Calculated properties

We ran r²SCAN + transition-state theory with a kT/h prefactor on a dangling bond of Si3≡Si• type near the Si(001)/HfSiO₄ interface (0.5 Å into the Si from interface 2, the lower (001) face of Si against HfSiO4, total charge 0, reaction: Si-Cl + H2O → Si-OH + HCl) (remark: one path at one site in one model; more than one step, with one saddle converged; not checked against measurements) and found that its log10 of the ZPE-corrected forward rate constant in s⁻¹ at 125 °C is -4.0 and its log10 of the ZPE-corrected forward rate constant in s⁻¹ at 400 °C is 3.1. We ran RPBE + transition-state theory with a kT/h prefactor on a regular Si-O bond adjacent to the SiO₂/Si(001) interface (0.5 Å into the Si from interface 1, total charge 0, reaction: Si-O + H2 → Si-H + H-O) (remark: one path at one site in one model; not checked against measurements) and found that its log10 of the ZPE-corrected forward rate constant in s⁻¹ at 125 °C is -11.9, its log10 of the ZPE-corrected forward rate constant in s⁻¹ at 400 °C is -1.5, its log10 of the reverse-reaction rate per second with zero-point vibrational energy correction, 125 °C is 2.2 and its log10 of the reverse-reaction rate per second with zero-point vibrational energy correction, 400 °C is 6.8. When an intact C–O bond near the interface between SiO₂ and 4H-SiC(11̄00) (0.4 Å into the amorphous SiO2 from interface 1, total charge 0, reaction: C-O + H2O → C-OH + H-O) is calculated with r²SCAN+rVV10 + transition-state theory with a kT/h prefactor (remark: one path at one site in one model; may include a change elsewhere in the stack; the reactants have a lower arrangement; not checked against measurements), the log10 of the ZPE-corrected forward rate constant in s⁻¹ at 125 °C is -9.7 and the log10 of the ZPE-corrected forward rate constant in s⁻¹ at 400 °C is -0.3. When near-interfacial oxygen vacancy in the Al₂O₃/Si(001) system (6.7 Å into the amorphous Al2O3 from interface 1, the upper (001) face of Si against Al2O3, total charge +1, reaction: H in the O vacancy → the vacancy + H on a nearby anion) is calculated with HISS + transition-state theory with a kT/h prefactor (remark: one path at one site in one model; not checked against measurements), the log10 of the ZPE-corrected forward rate constant in s⁻¹ at 125 °C is -18.5, the log10 of the ZPE-corrected forward rate constant in s⁻¹ at 400 °C is -5.4, the log10 of the reverse-reaction rate per second with zero-point vibrational energy correction, 125 °C is 9.4 and the log10 of the reverse-reaction rate per second with zero-point vibrational energy correction, 400 °C is 11.1. We ran HSE06 + transition-state theory with a kT/h prefactor on a near-interfacial V_O center in the SiO₂ (amorphous)/β-Ga₂O₃(2̄01) stack (1.7 Å into the β-Ga2O3 from interface 1, total charge +1, reaction: H in the O vacancy → the vacancy + H on a nearby anion) (remark: one path at one site in one model; an end point may not be fully relaxed; not checked against measurements) and found that its log10 of the ZPE-corrected forward rate constant in s⁻¹ at 125 °C is -5.7, its log10 of the ZPE-corrected forward rate constant in s⁻¹ at 400 °C is 2.1, its log10 of the reverse-reaction rate per second with zero-point vibrational energy correction, 125 °C is -5.8 and its log10 of the reverse-reaction rate per second with zero-point vibrational energy correction, 400 °C is 2.1.